Relaxed structures from a DFT study of interstitial Li at the P core of the perfect 60° dislocation in InP (F-43m)

They can include metastable forms and reference structures, such as a clean host or a free molecule. Learned potentials proposed many of the starting structures, and made any amorphous part.

The defect in the dipole's cell (In288LiP288, charge +1), relaxed in r2SCAN:
577
Lattice="19.6787 -20.5315 -0.9592 23.5939 20.5315 0.4259 0 0 16.707" pbc="T T T"
P 25.764 -0.477 -0.328
P 11.517 -0.849 -0.059
P 23.938 -3.852 -0.047
In 19.057 -2.978 -0.05
In 26.35 -2.994 -0.044
P 21.717 -7.26 0.127
P 29.094 -7.188 0.146
In 24.123 -6.413 0.098
P 16.703 -3.868 0.055
P 31.579 -3.57 0.097
P 21.523 -17.537 0.192
In 23.976 -16.655 0.185
P 24.142 -14.09 0.214
In 26.583 -13.251 0.228
P 26.647 -10.667 0.193
In 21.784 -9.821 0.197
In 29.08 -9.798 0.229
In 16.907 -6.418 0.203
In 31.521 -6.224 0.198
In 12.073 -3.348 0.187
In 16.816 -16.694 0.258
P 16.96 -14.141 0.328
In 19.351 -13.245 0.252
P 19.384 -10.688 0.253
In 14.631 -9.867 0.388
P 14.554 -7.331 0.394
In 34.207 -2.895 0.406
P 12.25 -10.724 0.518
In 9.809 -6.669 0.612
P 42.146 -0.474 0.563
In 37.479 0.43 0.606
P 7.395 -7.357 0.74
P 35.008 -0.421 0.689
P 9.782 -4.173 0.752
P 38.009 2.95 0.759
In 5.352 -2.936 0.913
In 33.456 4.056 0.933
In 35.865 7.29 0.877
P 33.447 6.562 0.991
P 6.06 -0.449 1.11
In 8.583 0.397 1.119
In 1.322 0.463 1.073
P 31.098 3.175 1.062
In 31.013 10.657 1.089
P 9.225 2.903 1.19
In 28.662 7.338 1.167
P 28.615 9.861 1.195
In 11.798 3.633 1.328
P 11.78 6.267 1.282
P 26.313 6.413 1.3
In 14.198 7.221 1.336
P 14.212 9.832 1.266
P 21.49 9.808 1.34
In 16.651 10.675 1.328
In 23.888 10.686 1.3
P 23.953 13.243 1.335
P 16.728 13.256 1.327
In 26.346 14.145 1.282
In 26.452 3.87 1.357
P 19.121 6.386 1.391
In 21.527 7.247 1.372
In 19.176 14.09 1.361
P 19.402 16.651 1.425
P 26.544 16.697 1.378
In 21.859 17.54 1.423
P 16.862 2.957 1.474
P 24.111 2.953 1.475
In 19.276 3.823 1.488
P 14.864 -0.516 1.617
P 22.166 -0.468 1.746
P 29.325 -0.424 1.722
In 17.26 0.407 1.674
In 24.532 0.422 1.725
In 22.667 -2.995 2.015
In 31.43 0.851 2.02
P 20.281 -3.853 2.056
P 27.684 -3.806 2.08
In 15.48 -3.008 2.121
In 30.125 -2.897 2.125
P 25.379 -7.247 2.198
In 20.492 -6.406 2.208
In 27.801 -6.383 2.218
Li 12.045 -1.389 2.205
P 17.948 -17.584 2.333
In 20.362 -16.664 2.288
P 20.531 -14.106 2.332
In 22.946 -13.235 2.305
P 22.998 -10.67 2.286
P 30.281 -10.72 2.33
In 18.195 -9.826 2.344
In 25.418 -9.82 2.277
P 18.11 -7.275 2.289
P 32.733 -7.161 2.309
In 15.814 -13.248 2.424
P 13.163 -3.929 2.447
P 15.816 -10.708 2.461
In 13.341 -6.478 2.48
In 35.205 -6.39 2.453
P 35.393 -3.813 2.501
In 11.055 -9.926 2.623
In 37.91 -2.997 2.558
P 11.006 -7.414 2.691
P 38.572 -0.493 2.685
In 41.025 0.421 2.659
In 34.056 0.676 2.817
In 6.29 -6.452 2.851
In 8.801 -3.187 2.893
In 36.958 3.913 2.861
P 6.396 -3.911 2.968
P 34.565 3.157 2.999
P 37.02 6.441 2.952
In 32.265 7.364 3.095
P 9.572 -0.733 3.233
P 2.438 -0.432 3.16
In 4.895 0.471 3.174
P 5.482 2.995 3.23
In 29.923 4.04 3.164
P 29.874 6.548 3.242
P 32.222 9.877 3.163
In 7.987 3.81 3.27
P 8.107 6.39 3.28
In 13.008 10.749 3.34
In 27.449 10.719 3.297
P 15.464 6.394 3.443
In 10.568 7.196 3.355
In 25.119 7.275 3.392
P 17.869 9.817 3.422
P 25.072 9.825 3.382
In 20.29 10.667 3.429
P 20.366 13.23 3.446
P 27.485 13.259 3.357
In 22.782 14.107 3.431
P 13.158 2.907 3.462
P 27.651 3.005 3.451
In 15.592 3.821 3.537
P 22.74 6.391 3.463
In 17.891 7.246 3.471
P 23.006 16.663 3.504
In 25.423 17.585 3.474
P 20.522 2.964 3.596
In 22.904 3.837 3.551
In 13.694 0.401 3.714
P 18.539 -0.456 3.797
P 25.765 -0.475 3.846
In 20.921 0.423 3.796
In 28.083 0.495 3.772
P 23.937 -3.851 4.126
In 19.047 -2.977 4.12
In 26.349 -2.992 4.131
P 16.696 -3.878 4.218
P 21.717 -7.261 4.3
P 29.095 -7.191 4.323
In 24.123 -6.412 4.273
P 31.58 -3.57 4.274
P 21.522 -17.538 4.37
In 16.819 -16.698 4.43
In 23.977 -16.66 4.364
P 24.144 -14.094 4.392
In 26.587 -13.259 4.409
In 19.353 -13.247 4.426
P 19.387 -10.689 4.426
P 26.648 -10.673 4.372
In 21.785 -9.822 4.372
In 29.081 -9.803 4.405
In 16.906 -6.423 4.376
In 31.521 -6.225 4.375
P 16.964 -14.145 4.493
In 14.623 -9.848 4.55
P 11.454 -0.653 4.454
P 14.543 -7.31 4.551
In 34.207 -2.895 4.583
P 12.247 -10.715 4.699
In 12.058 -3.147 4.684
P 42.143 -0.476 4.742
In 9.821 -6.643 4.805
In 37.481 0.428 4.782
P 7.406 -7.344 4.925
P 35.008 -0.42 4.864
P 38.011 2.948 4.934
P 9.787 -4.151 4.964
In 5.357 -2.946 5.073
In 33.457 4.059 5.11
In 35.865 7.298 5.055
In 8.496 0.399 5.25
P 31.099 3.176 5.239
P 33.448 6.565 5.168
P 6.003 -0.448 5.263
In 1.316 0.463 5.257
In 28.665 7.344 5.343
In 31.018 10.671 5.269
P 9.21 2.897 5.353
P 14.211 9.83 5.443
P 28.621 9.868 5.372
In 11.786 3.632 5.521
In 26.453 3.873 5.534
P 11.774 6.268 5.461
P 26.316 6.417 5.477
In 14.193 7.219 5.517
In 21.53 7.252 5.549
P 21.491 9.811 5.517
In 16.649 10.673 5.506
In 23.889 10.688 5.477
P 23.953 13.244 5.511
P 16.727 13.255 5.504
In 19.174 14.089 5.538
In 26.346 14.145 5.458
P 26.545 16.695 5.545
P 19.124 6.394 5.569
P 19.4 16.65 5.602
In 21.857 17.538 5.6
P 16.872 2.967 5.654
P 24.112 2.955 5.652
In 19.282 3.833 5.667
P 14.956 -0.523 5.817
P 22.165 -0.465 5.918
P 29.326 -0.423 5.897
In 17.309 0.425 5.864
In 24.531 0.423 5.899
P 20.282 -3.853 6.223
In 22.666 -2.992 6.187
In 31.43 0.854 6.2
P 27.684 -3.806 6.254
In 15.507 -3.023 6.304
In 30.125 -2.897 6.3
P 25.379 -7.248 6.373
In 20.493 -6.405 6.379
In 27.8 -6.383 6.393
P 17.948 -17.584 6.509
In 20.363 -16.666 6.466
P 20.531 -14.108 6.509
In 22.946 -13.237 6.482
P 22.998 -10.671 6.462
P 30.28 -10.723 6.509
In 18.197 -9.827 6.516
In 25.418 -9.822 6.453
P 18.113 -7.277 6.46
P 32.732 -7.162 6.487
In 15.817 -13.258 6.587
P 15.822 -10.721 6.608
In 35.205 -6.391 6.63
In 13.365 -6.493 6.668
P 13.231 -3.968 6.733
P 35.394 -3.814 6.678
In 37.911 -2.998 6.736
In 11.054 -9.913 6.806
In 41.026 0.42 6.84
P 11.016 -7.402 6.88
P 38.573 -0.494 6.863
In 6.283 -6.451 7.033
In 34.057 0.675 6.994
In 36.958 3.911 7.035
P 6.364 -3.916 7.148
In 8.757 -3.167 7.073
P 37.021 6.437 7.125
P 34.565 3.156 7.175
P 9.48 -0.717 7.325
P 2.44 -0.435 7.341
In 29.923 4.042 7.339
In 32.265 7.367 7.272
P 32.224 9.88 7.341
In 4.901 0.462 7.367
P 5.48 2.987 7.41
In 7.989 3.786 7.447
P 29.874 6.55 7.418
P 8.108 6.373 7.46
In 10.566 7.192 7.535
In 13.006 10.747 7.517
In 27.448 10.718 7.474
P 27.48 13.256 7.534
P 13.147 2.847 7.623
P 27.652 3.006 7.627
P 15.458 6.377 7.618
P 22.742 6.393 7.64
In 17.882 7.239 7.647
In 25.12 7.276 7.569
P 17.865 9.812 7.599
P 25.071 9.825 7.558
In 20.287 10.664 7.605
P 20.364 13.228 7.623
In 22.78 14.107 7.607
In 25.425 17.583 7.644
In 15.563 3.795 7.71
In 22.906 3.84 7.729
P 23.007 16.663 7.678
In 13.577 0.271 7.802
P 20.525 2.967 7.773
In 28.082 0.496 7.946
P 18.565 -0.455 7.983
P 25.765 -0.474 8.021
In 20.937 0.427 7.98
P 23.938 -3.85 8.299
In 19.067 -2.977 8.298
In 26.349 -2.992 8.306
In 24.122 -6.411 8.448
P 16.724 -3.878 8.405
In 23.978 -16.663 8.543
P 26.647 -10.676 8.549
In 21.784 -9.821 8.547
P 21.717 -7.26 8.474
P 29.093 -7.19 8.499
P 31.579 -3.57 8.45
P 11.334 -0.639 8.529
P 21.522 -17.539 8.55
In 16.819 -16.698 8.605
P 24.142 -14.096 8.57
In 26.587 -13.263 8.583
In 19.352 -13.248 8.602
P 19.386 -10.69 8.6
In 29.078 -9.801 8.581
In 16.917 -6.423 8.553
In 31.52 -6.225 8.551
P 16.962 -14.146 8.665
In 14.642 -9.905 8.712
P 14.585 -7.384 8.697
In 34.207 -2.896 8.759
P 12.251 -10.728 8.871
In 12.04 -3.067 8.868
P 42.149 -0.475 8.924
In 9.827 -6.606 8.988
P 35.009 -0.422 9.04
In 37.481 0.428 8.958
P 7.415 -7.337 9.101
P 9.775 -4.113 9.147
P 38.011 2.947 9.109
In 35.863 7.287 9.228
In 5.334 -2.941 9.25
In 33.455 4.054 9.285
P 33.446 6.56 9.343
P 6.021 -0.46 9.448
In 8.558 0.339 9.443
In 1.327 0.459 9.442
P 31.097 3.173 9.414
In 31.021 10.677 9.445
P 9.21 2.865 9.536
In 28.666 7.346 9.52
P 28.623 9.87 9.549
P 11.776 6.25 9.634
P 14.21 9.826 9.62
In 26.34 14.142 9.634
In 11.776 3.604 9.666
In 26.455 3.874 9.71
P 19.121 6.39 9.744
P 26.317 6.418 9.653
In 14.191 7.212 9.688
In 21.526 7.249 9.725
P 21.488 9.809 9.693
In 16.648 10.672 9.682
In 23.886 10.686 9.653
P 23.948 13.242 9.687
P 16.727 13.254 9.68
In 19.174 14.089 9.715
P 26.529 16.691 9.724
P 16.865 2.955 9.823
P 24.115 2.956 9.829
In 19.272 3.827 9.841
P 19.403 16.65 9.779
In 21.862 17.539 9.777
P 14.929 -0.516 9.991
In 17.283 0.402 10.028
P 22.177 -0.465 10.099
P 29.321 -0.425 10.074
In 24.539 0.426 10.078
P 20.296 -3.853 10.402
P 27.681 -3.806 10.431
In 22.677 -2.992 10.366
In 31.428 0.849 10.37
P 25.376 -7.247 10.55
In 15.5 -3.006 10.47
In 30.123 -2.898 10.477
In 20.361 -16.664 10.644
P 22.994 -10.67 10.639
In 25.415 -9.822 10.628
P 18.12 -7.282 10.638
In 20.498 -6.406 10.558
In 27.798 -6.383 10.57
P 17.944 -17.58 10.689
P 20.528 -14.105 10.687
In 22.943 -13.235 10.658
P 30.28 -10.722 10.682
In 18.199 -9.832 10.693
P 32.733 -7.162 10.663
In 15.82 -13.272 10.767
P 15.829 -10.739 10.791
In 13.405 -6.599 10.802
In 35.206 -6.391 10.806
P 13.282 -4.105 10.809
P 35.395 -3.813 10.855
In 37.913 -2.998 10.913
In 11.049 -9.93 10.974
P 11.024 -7.422 11.042
P 38.573 -0.493 11.041
In 41.026 0.423 11.018
In 6.273 -6.465 11.204
In 34.054 0.672 11.168
In 36.957 3.907 11.211
P 6.327 -3.93 11.327
In 8.712 -3.188 11.257
P 37.021 6.432 11.3
P 34.564 3.153 11.35
In 32.262 7.359 11.447
P 2.461 -0.435 11.527
In 4.931 0.457 11.546
In 29.922 4.036 11.516
P 32.219 9.87 11.516
P 11.6 -1.12 11.569
P 9.472 -0.744 11.588
P 5.485 2.987 11.59
In 7.994 3.784 11.614
P 8.109 6.37 11.636
P 29.871 6.544 11.595
In 27.443 10.713 11.649
In 10.565 7.194 11.697
In 25.118 7.273 11.745
P 25.067 9.822 11.734
In 13.007 10.747 11.691
P 27.471 13.249 11.71
P 13.132 2.882 11.817
P 27.65 3.003 11.804
P 15.458 6.375 11.793
P 22.739 6.392 11.815
In 17.883 7.237 11.822
P 17.865 9.811 11.775
In 20.286 10.664 11.782
P 20.364 13.228 11.8
In 22.78 14.107 11.784
In 25.425 17.585 11.827
P 20.524 2.965 11.946
In 15.576 3.794 11.883
In 22.904 3.839 11.904
P 23.007 16.663 11.859
In 13.597 0.355 12.015
P 18.57 -0.46 12.148
In 28.082 0.494 12.126
P 25.764 -0.475 12.203
In 20.938 0.426 12.154
P 23.938 -3.85 12.483
In 19.077 -2.979 12.474
In 26.349 -2.993 12.486
In 24.121 -6.411 12.627
P 16.737 -3.886 12.561
P 31.578 -3.571 12.627
P 21.523 -17.538 12.726
In 23.978 -16.66 12.718
P 24.142 -14.094 12.746
P 26.646 -10.674 12.723
In 21.781 -9.819 12.726
P 21.715 -7.258 12.656
P 29.093 -7.19 12.675
In 16.922 -6.429 12.728
In 31.52 -6.226 12.727
In 16.816 -16.694 12.787
In 26.586 -13.26 12.756
In 19.349 -13.245 12.781
P 19.382 -10.687 12.783
In 29.079 -9.802 12.756
P 16.958 -14.141 12.855
In 14.649 -9.927 12.897
P 14.596 -7.409 12.881
In 12.051 -3.214 12.883
In 34.206 -2.896 12.936
P 12.251 -10.735 13.043
In 9.823 -6.645 13.147
P 42.15 -0.473 13.1
In 37.476 0.429 13.135
P 35.004 -0.42 13.217
P 7.407 -7.351 13.272
P 9.769 -4.152 13.306
P 38.009 2.948 13.288
In 5.343 -2.934 13.434
In 35.862 7.281 13.404
In 33.454 4.051 13.461
P 33.445 6.556 13.519
P 6.091 -0.451 13.632
In 1.329 0.461 13.617
P 31.097 3.169 13.592
In 31.014 10.664 13.619
In 8.62 0.396 13.668
P 9.23 2.908 13.726
In 28.663 7.339 13.697
P 28.617 9.863 13.725
P 11.777 6.289 13.813
P 26.313 6.413 13.83
P 14.213 9.833 13.796
In 23.887 10.687 13.829
In 26.342 14.146 13.81
In 11.792 3.67 13.864
In 26.452 3.87 13.887
P 19.122 6.392 13.92
In 14.202 7.223 13.865
In 21.527 7.25 13.901
P 21.489 9.81 13.87
In 16.652 10.675 13.859
P 23.95 13.244 13.864
P 16.729 13.256 13.857
In 19.176 14.09 13.892
P 26.535 16.698 13.906
P 16.869 2.961 14.001
P 24.111 2.953 14.005
In 19.28 3.83 14.016
P 19.405 16.652 13.957
In 21.863 17.54 13.956
P 14.96 -0.535 14.112
In 17.31 0.417 14.19
P 22.166 -0.467 14.282
P 29.323 -0.426 14.252
In 24.531 0.422 14.258
In 22.671 -2.993 14.548
P 20.287 -3.853 14.589
P 27.683 -3.807 14.61
In 15.544 -3.013 14.628
In 31.428 0.849 14.556
P 25.378 -7.247 14.727
In 20.494 -6.405 14.741
In 27.8 -6.383 14.747
In 30.124 -2.899 14.655
In 20.36 -16.662 14.818
In 22.943 -13.233 14.833
P 22.995 -10.668 14.816
In 25.416 -9.82 14.804
P 18.112 -7.275 14.826
P 32.733 -7.16 14.839
P 17.944 -17.58 14.866
P 20.528 -14.104 14.864
P 30.28 -10.715 14.862
In 18.194 -9.826 14.877
P 13.306 -4.106 14.874
In 15.816 -13.257 14.958
P 15.819 -10.72 14.998
In 13.395 -6.621 14.968
In 35.206 -6.39 14.983
P 35.394 -3.813 15.031
In 11.049 -9.944 15.147
In 37.911 -2.997 15.089
P 11.016 -7.434 15.214
P 38.569 -0.492 15.216
In 41.021 0.424 15.191
In 34.056 0.674 15.349
In 6.274 -6.465 15.376
In 8.729 -3.212 15.413
In 36.957 3.91 15.39
P 6.337 -3.926 15.506
P 34.564 3.155 15.529
P 37.02 6.436 15.48
In 32.262 7.355 15.624
P 2.471 -0.433 15.696
In 4.944 0.461 15.714
In 29.921 4.035 15.692
P 32.217 9.867 15.691
P 9.521 -0.772 15.777
P 5.488 2.993 15.765
In 7.991 3.805 15.803
P 8.108 6.386 15.815
P 29.87 6.543 15.771
In 27.443 10.712 15.825
In 10.566 7.203 15.889
In 25.117 7.272 15.922
P 25.067 9.821 15.911
In 13.009 10.75 15.869
P 27.472 13.251 15.885
P 13.146 2.876 15.974
P 27.65 3.002 15.981
P 15.461 6.38 15.971
P 22.738 6.389 15.992
In 17.887 7.239 16.001
P 17.867 9.812 15.953
In 20.289 10.665 15.96
P 20.367 13.229 15.977
In 22.783 14.108 15.962
P 23.012 16.664 16.037
In 25.43 17.587 16.008
In 13.656 0.342 16.084
P 20.521 2.963 16.124
In 15.579 3.802 16.06
In 22.903 3.836 16.081
P 18.538 -0.458 16.336
In 20.92 0.422 16.336
In 28.082 0.493 16.303
